Calculated properties

r2SCAN+rVV10 gives C2H10Ce2F10N2 in C2/c, #15 an electron mass within layers of 46 m_e, an electron density of states mass of 39 m_e, an effective density of conduction states at 300 K of 6.1e+21 per cm³, a distance to the next conduction band of 0.00 eV, a hole mass of 15 m_e and a hole mass within layers of 16 m_e. r2SCAN+rVV10 gives C26H24Cd2N6O14 in P-1, #2 an electron mass within layers of 33 m_e, an electron density of states mass of 11 m_e, an effective density of conduction states at 300 K of 8.8e+20 per cm³, a distance to the next conduction band of 0.10 eV, a hole mass of 26 m_e and a hole mass within layers of 38 m_e. r2SCAN+rVV10 gives C24H20N2O10Pb2 in P-1, #2 an electron mass within layers of 2.1 m_e, an electron density of states mass of 2.1 m_e, an effective density of conduction states at 300 K of 7.9e+19 per cm³, a distance to the next conduction band of 0.10 eV, a hole mass of 11 m_e and a hole mass within layers of 8.9 m_e. r2SCAN+rVV10 gives PS2 in C2, #5 an electron mass within layers of 0.79 m_e, an electron density of states mass of 0.93 m_e, an effective density of conduction states at 300 K of 2.3e+19 per cm³, a distance to the next conduction band of 0.04 eV, a hole mass of 1.2 m_e and a hole mass within layers of 0.88 m_e.